Computed values

crystal; case; method; remark; result
bare anatase TiO2(101) surface; etch step NF3(g) → F (on 1 Ti) + F (on 2 Ti) + NF (on 1 O), which frees NOF, with the surface's Ti-O and Ti-O parted (NF3 breaking its N-F bond), 1.16 nm^2 surface supercell; r²SCAN+rVV10; not checked against measurements; "energy of adsorption before the reaction step (negative if bound) -0.44 eV; reaction energy from the separated reactants to the product -3.90 eV"
H-terminated Ge(100)-(2×1) (one H per dimer atom); etch step (*Ge)2(*GeH)Ge(OH) + H2O(g) → (*Ge)(*GeH)Ge(OH)2 + *GeH (H2O breaking the Ge-Ge back bond), supercell cross-section 1.28 nm²; RPBE//r²SCAN+rVV10; not checked against measurements; "energy change on adsorption of the intact reactant (negative if bound) -0.09 eV; reaction energy from separated reactants to product 0.88 eV"